Computed values

wurtzite GaN in P6₃mc, B_{Ga}–Nᵢ, charge +2, Cs symmetry, local vibrational mode: the 6th highest of 11, mostly of atoms other than the defect's N and B, in a phonon gap; r2SCAN meta-GGA; share of the mode's kinetic energy (on an N 1.40 Å from the defect's N, the higher in share of 2 such) 0.22; share of the mode's kinetic energy (on an N 1.47 Å from the defect's B) 0.21; share of the mode's kinetic energy (on an N 1.40 Å from the defect's N, the lower in share of 2 such) 0.16; share of the mode's kinetic energy (on an N 1.46 Å from the defect's B) 0.03